At the DFT (r2SCAN) level, interstitially incorporated Sb in amorphous Ru₇₂B₂₈ (largest interstitial voids as initial sites, relaxed, arithmetic mean over sites) (remark: this method missed its lab check; a learned potential made the glass; other atoms move most in some hops; single hops understate the barrier to diffusion) shows a lowest single-hop migration barrier of 1.86 eV.
At the DFT (r2SCAN) level, interstitially incorporated Ge in amorphous Ta₄N (largest interstitial voids as initial sites, relaxed, arithmetic mean over sites) (remark: this method missed its lab check; a learned potential made the glass; other atoms move most in some hops; single hops understate the barrier to diffusion) shows a lowest single-hop migration barrier of 2.12 eV and a solution energy at the transition state of the lowest-barrier hop (bulk Ge reference) of 1.03 eV.